We ran PBE0 on Al₂LaO₆Sc (Imm2) (at 1.5 GPa) and found that its calculated lowest direct bandgap is 6.251 eV.
We ran hybrid DFT (HSE06) on Ge₂SbScTe₅ (P3m1) (+3% biaxial strain in the (0001) plane) (remark: doubtful: the step to a band edge, which was taken from another method's bands, may not hold here) and found that its calculated lowest direct bandgap is 0.589 eV.
We ran r²SCAN0 on Ge₂HfN₈Si₃ (Pm) and found that its calculated lowest direct bandgap is 5.055 eV.
When cubic OSZr is calculated with DFT (PBEsol), the calculated lowest direct bandgap is 3.034 eV.
When BaCaHf2O6 (Pm) is calculated with DFT (r2SCAN), the calculated lowest direct bandgap is 4.067 eV.
We ran PBE+D3(BJ) on BeGa₂O₄ (P2₁/m) (+3.6% biaxial strain in the (001) plane) and found that its calculated lowest direct bandgap is 2.437 eV.
We ran HSE06@PBE on BiGaO₃ (C2/m) (+1.6% uniaxial strain along [001]) and found that its calculated lowest direct bandgap is 2.914 eV.
When AlIn₂O₆Sc (Cm) is calculated with DFT-LDA, the calculated lowest direct bandgap is 2.074 eV.